Computed values

According to PBEsol, trigonal CaP$_2$PaPt$_2$ (P-3m1) has a magnetization M of 0.00 μB/atom. At the r²SCAN level, monoclinic AgF$_6$Sc (P2$_1$/c) shows a magnetization M of 0.00 μB/atom.